Simulation summary

Within GFN1-xTB (tight binding), wurtzite SiGe is found to have a total-energy difference E − E_I$\bar{4}$m2 of -408.0 meV/atom.